Within DFT-r2SCAN, a Bi2Ni(100) slab [#12] (outermost layer Bi, subsurface Bi and Ni) is found to have a surface relaxation Δz of the outer Bi atoms (relative to the slab center, outward positive) of -0.10 Å. a Cu2SmGe2(103) slab [#139] (outermost layer Cu, subsurface Ge) was studied in DFT-r2SCAN, where its surface relaxation Δz of the outer Cu atoms (relative to the slab center, outward positive) equals -0.39 Å. an YSi3(001) slab [#139] (outermost layer a half layer of Y, subsurface Y) was studied in DFT-r2SCAN, where its surface relaxation Δz of the outer Y atoms (relative to the slab center, outward positive) equals -0.29 Å. a wolframite-type gallium orthotantalate(011) slab (outermost layer O, subsurface Ga) was studied in DFT-r2SCAN, where its surface relaxation Δz of the outer O atoms (relative to the slab center, outward positive) equals -0.04 Å. The (010) surface of Ca2CoSbO6 [P21/c] (ending in 2 O over Ca) was studied in r2SCAN+U, where its surface relaxation Δz of the outer O atoms (relative to the slab center, outward positive) equals -0.17 Å. Within DFT-r2SCAN, the (111) surface of YTaN2 [Pnma] (ending in N over Y, Ta, N, YTa and 4 N) is found to have a surface relaxation Δz of the outer N atoms (relative to the slab center, outward positive) of -0.15 Å. Within DFT-r2SCAN, an InHf2(103) slab [#139] (outermost layer InHf2, subsurface InHf2) is found to have a surface relaxation Δz of the outer Hf atoms (relative to the slab center, outward positive) of -0.09 Å and a surface relaxation Δz of the outer In atoms (relative to the slab center, outward positive) of 0.16 Å. Within r2SCAN+rVV10, the (101) surface of Ba8Sb4H2O [I4/mmm] (ending in half a plane of BaO over Ba) is found to have a surface relaxation Δz of the outer Ba atoms (relative to the slab center, outward positive) of 0.07 Å and a surface relaxation Δz of the outer O atoms (relative to the slab center, outward positive) of -0.08 Å.